Calculations on orthorhombic WMoS4 [Pmma] (P = 3 GPa) with PBE+D3(BJ) yield an effective mass of electrons of 0.56 m_e.
With r2SCAN+D3(BJ), we obtain for alpha-BeCl2 [Ibam] (under uniaxial strain of +4.5% in the [001] direction, other dimensions fixed) an effective mass of electrons of 0.52 m_e.
With GGA-PBE, we obtain for rhombohedral Rb2Sn2O3 [R-3m] (+1% (0001) biaxial strain, out-of-plane dimension fixed) (remark: doubtful: the differences between the cells may be largely numerical noise or rounding) an effective mass of electrons of 0.34 m_e.
With rVV10, we obtain for monoclinic TiSiO4 [P2/c] (remark: doubtful) an effective mass of electrons of 2.17 m_e.
With rev-vdW-DF2, we obtain for hexagonal GaB5N3P3 [P-6m2] an effective mass of electrons of 0.33 m_e.
Calculations on tetragonal Sr2ZrSnO6 [I4/m] (lattice parameters set to Ba2ZrSnO6 values) with r²SCAN yield an effective mass of electrons of 0.49 m_e.
With GLLB-SC, we obtain for monoclinic ScGaO3 [C2/m] (-3% [100] uniaxial strain) an effective mass of electrons of 0.47 m_e.
With GGA-PBEsol, we obtain for Al6P5As [C222] an effective mass of electrons of 0.31 m_e.
With PW91, we obtain for Ge2SiN4 [Pm] (+2% uniaxial strain along [010]) an effective mass of electrons of 0.34 m_e.
With r2SCAN+rVV10, we obtain for orthorhombic Sn2BiTaO6 [Amm2] (remark: doubtful) an effective mass of electrons of 0.96 m_e.
With GGA-PBEsol, we obtain for Si2CGe [I-42d] an effective mass of electrons of 0.23 m_e.
With r²SCAN, we obtain for monoclinic SnWO5 [Cm] an effective mass of electrons of 1.70 m_e.
Calculations on GaN [P63/mmc] with rev-vdW-DF2 yield an effective mass of electrons of 0.19 m_e. As measured, GaN (phase not stated) has an electron mass of 0.2 m_e (weighted average over directions).
Calculations on Cd6TeS3Se2 [Cm] (+1% biaxial strain in the (001) plane) with r2SCAN+D4 yield an effective mass of electrons of 0.12 m_e.
With PBE+D3(BJ), we obtain for rhombohedral Al4TeSe2S [R3m] an effective mass of electrons of 0.43 m_e.
Calculations on La2Si3N4O3 [P-421m] with AM05 yield an effective mass of electrons of 1.09 m_e.
With revPBE+D3(BJ), we obtain for monoclinic CdSbSe3 [C2/m] an effective mass of electrons of 0.12 m_e.
Calculations on rhombohedral MnTiO3 [R3c] (P = 2.5 GPa) with r²SCAN yield an effective mass of electrons of 1.74 m_e.
With GGA-PBEsol, we obtain for trigonal InScN2 [P3m1] an effective mass of electrons of 0.19 m_e.
Calculations on cubic PbTiO3 [Pm-3m] (lattice parameters set to PbZrO3 values) with GGA-PBE (remark: doubtful) yield an effective mass of electrons of 0.78 m_e.
With GGA-PBEsol, we obtain for Sc3InAlN5 [R3m] (+2% biaxial strain in the (0001) plane) an effective mass of electrons of 0.39 m_e.
With rev-vdW-DF2, we obtain for orthorhombic SiSe2 [Ibam] (+0.5% biaxial strain in the (100) plane) an effective mass of electrons of 0.59 m_e.
With MS2, we obtain for wurtzite AlN [P63mc] (biaxially strained by +0.5% in the (10-10) plane) an effective mass of electrons of 0.29 m_e.
With optB88-vdW, we obtain for rhombohedral ZnHfO3 [R3c] (strained +4.5% in shear between [11-20] and [0001]) an effective mass of electrons of 0.40 m_e.
With PBE+D3(BJ), we obtain for monoclinic HfPtS4 [P2/m] an effective mass of electrons of 0.44 m_e.
With PBE+D3(BJ), we obtain for trigonal W3MoS4Se4 [P3m1] an effective mass of electrons of 0.57 m_e.
With LDA, we obtain for SnGeSiS6 [Cc] (at 2 GPa) an effective mass of electrons of 0.41 m_e.
With GGA-PBE, we obtain for cubic Al4MgZnO8 [F-43m] (biaxially strained by -2% in the (111) plane) an effective mass of electrons of 0.37 m_e.
Calculations on monoclinic Hf2ZrS6 [C2/m] (biaxially strained by +1% in the (001) plane) with GLLB-SC (remark: doubtful) yield an effective mass of electrons of 0.71 m_e.
Calculations on monoclinic AlCl3 [C2/m] with LDA yield an effective mass of electrons of 1.00 m_e.
Calculations on Ba2TiZrO6 [P4/mmm] (+2% uniaxial strain along [100]) with PBEsol+U yield an effective mass of electrons of 0.63 m_e.
Calculations on monoclinic Zn2SeTe [Pm] (-2.25% (001) biaxial strain, out-of-plane dimension fixed) with r²SCAN yield an effective mass of electrons of 0.13 m_e.